Within r2SCAN, InAgP2O7 (No. 14) is found to have an energy of formation of -2.04 eV/atom.
PdTl2 (I4/mcm) was studied in PBEsol, where its density equals 13.15 g/cm³, its energy above competing phases equals -8 meV/atom and its states at Fermi level equals 0.40 per eV per atom.
Within r2SCAN, Ru4WSc2Lu (No. 227) is found to have a net moment of 0.00 μB/atom.
Within r2SCAN+rVV10, the (131) In5Te6 surface (No. 12) is found to have a surface energy of 0.36 J/m2.